Simulation summary

| Formula | Case | Theory | Remark | Core-level N 1s binding-energy shift (relative to N bonded to 3 C in gaseous NMe3) [eV] |
|---|---|---|---|---|
| a-SiO2 (4.1 OH/nm²) | N atom (in C3H10N, which has no bond to the surface; bonded to H and 3 C; donating an H bond to O) of reacted NMe3 (turned into C3H10N (with H from the slab, with no bond to the surface)), coverage 0.69 per nm² | PBEsol ΔSCF on r2SCAN+rVV10 geometries | not checked against measurements; one small patch, and a learned potential made the glass; the surface is metastable, as it has a lower form; other products may be lower | 2.57 |